## gaseous MoH2Cl3, name: trichlorodihydridomolybdenum
ωB97X-D3(BJ) results
largest Cl–Mo–H bond angle: 126 degrees
∠H–Mo–H: 48 degrees